HfNb2Mo (Immm); r2SCAN meta-GGA; density of states at the Fermi energy 1.02 per eV per atom
Y₂Pd₁₂As₇ (yttrium palladium arsenide) (#147); r2SCAN meta-GGA; density of states at the Fermi energy 0.49 per eV per atom
Y₂Cu₄Ga₃Ge (yttrium copper gallium germanide) (#115); r2SCAN meta-GGA; density of states at the Fermi energy 0.40 per eV per atom
Ti-Pd-Zn compound TiPd₂Zn₃ (#99); r2SCAN meta-GGA; density of states at the Fermi energy 0.42 per eV per atom